DFT results

LDA run on YGa2 (P6/mmm), compare: elements finished: calculated band gap in LDA = 0.00 eV [expt.: band gap = 0 eV (C32, a metal, no gap)]